First-principles data

ZnCs2F5 (No. 123), neutral cesium-site vacancy, relative to the pure elements, supercell of 32 atoms; r2SCAN+SOC; energy of formation 6.97 eV